First-principles data

crystal  system  theory  remark  result
Gd/Ta co-substituted Pca2₁ Hf$_{0.5}$Zr$_{0.5}$O$_{2}$ (Gd on 3.12% of cation sites, Ta on 3.12% of cation sites)  stress-free, one quasi-random Hf15Zr15GdTaO64 cell, uniform polarization reversal with oxygen crossing the cation planes, through Pbcm  r2SCAN+rVV10  4f levels left out  transition-state volume per cation 32.81 Å³; theoretical bandgap energy (at the transition state) 4.25 eV
aqueous equilibrium [Ce(H2O)9]⁴⁺ + H2PO4⁻ ⇌ [Ce(H2PO4)(H2O)8]³⁺ + H2O  ligand, in any protonation state: phosphate  LC-ωPBE-D3(BJ)/SMD//B3LYP-D4 with no outer waters  the same calculation in ωB97M-V/SMD missed its lab check; the method's mean absolute error on like measurements is 8.8 log units  log10 K$_{assoc}$ at T = 25 °C 12.0
unsupported (001) nanosheet comprising 2 cationic layers of orthorhombic Pca21-ZrO$_{2}$  polar axis c, with 2 H2O taken up on each face per 27 Å² cell, faces named by its polarization as cut  one-shot HSE06 on r2SCAN+rVV10 orbitals and geometries  not checked against measurements; the film left that phase as it relaxed, and what it became depends on the search; sensitive to the arrangement of H; the k-mesh can miss a band edge  ionization energy I at the face with positive polarization charge 6.03 eV; ionisation energy at the polarisation's negative face 6.03 eV; electron affinity (EA) on the face with positive polarisation charge 0.67 eV; electron affinity χ of the negatively poled surface 0.67 eV; theoretical bandgap energy (counting any surface states) 5.36 eV
hydrogen transfer from CH$_{3}$CNCH$_{3}$* to the Sc/Si-terminated ScSi(010) surface (c < a < b axis convention) to give CH$_{3}$NCCH$_{2}$* and H*  -  harmonic transition-state theory on optB88-vdW//rev-vdW-DF2  the same calculation in rev-vdW-DF2 missed its lab check on barriers  log10(k$_{rev}$/s⁻¹) at 300 °C, per site at unit coverages 3.5